Simulation summary

| Formula | Space group | Case | Method | Remark | Specific surface energy [J m⁻²] | measured |
|---|---|---|---|---|---|---|
| AgSn4 intermetallic | Ccce, No. 68 | (010) face, same orientation, cut at a different position | r²SCAN | - | 0.45 | - |
| Dy2Hg3 | P21/m | (10-1) surface | r²SCAN | - | 0.96 | - |
| Ga5P3Se3(100) surface | Pmm2, No. 25 | - | r2SCAN+rVV10 | - | 0.81 | - |
| SrLaO2(O2) | Cm, No. 8 | (201) face | r²SCAN | - | 0.62 | - |
| GdCo4B4 (gadolinium cobalt boride) | P42/nmc, No. 137 | (103) face | r²SCAN | - | 2.24 | - |
| Zr3O3N2(110) surface | Cmcm, No. 63 | - | r2SCAN+rVV10 | - | 1.33 | - |
| Sc2Cu5Ga3 intermetallic | Cmc21, No. 36 | (151) face | r²SCAN | - | 1.50 | - |
| Hf2Cr2C3 (hafnium chromium carbide) | C2/m, No. 12 | (001) face | r²SCAN | - | 1.90 | - |
| PbSiTe2 | Pm | (010) surface | r2SCAN+rVV10 | - | 0.32 | - |
| stishovite (silicon dioxide) | - | (310) face | r²SCAN | - | 1.66 | SiO2 (amorphous, fused silica): mean surface energy 0.3 J/m² (approximate, solid-vapour) |
| Zr8O3N(100) surface | P2/m, No. 10 | - | r²SCAN | - | 1.79 | - |
| In2HfS3 (indium hafnium sulfide) | P21/m, No. 11 | (001) face | r2SCAN+rVV10 | - | 0.29 | - |
| La2Mn2Si2N(001) surface | C2/m, No. 12 | - | r²SCAN | - | 0.94 | - |
| Cs4IrO5 (cesium iridium oxide) | I4, No. 79 | (100) face | r²SCAN | - | 0.33 | - |
| Bi4O7 (bismuth oxide) | P-1, No. 2 | (101) face | r²SCAN | may be polar | 0.59 | - |
| Ta5B6 (tantalum boride) | Cmmm, No. 65 | (010) face | r²SCAN | - | 3.94 | - |
| LaMg4Ag2 intermetallic | I4/mmm, No. 139 | (310) face | r²SCAN | - | 0.73 | - |
| SrZnAsF | P4/nmm | (102) surface | r2SCAN+rVV10 | - | 0.69 | - |
| Ho2Sn2O7 | Fd-3m | (110) surface | r²SCAN | - | 2.17 | - |
| T2-MgAl2C2 | P-3m1 | (10-11) surface | r2SCAN+rVV10 | - | 1.78 | - |
| dicobalt boride(211) surface | I4/mcm, No. 140 | - | r²SCAN | - | 2.61 | - |
| Ca2Co12P7 (calcium cobalt phosphide) | P-6, No. 174 | (11-21) face | r²SCAN | - | 1.83 | - |
| DyZn intermetallic | Pm-3m, No. 221 | (110) face | r²SCAN | - | 1.15 | - |
| La2NiSb (lanthanum nickel antimonide) | Pnma, No. 62 | (101) face | r²SCAN | - | 0.82 | - |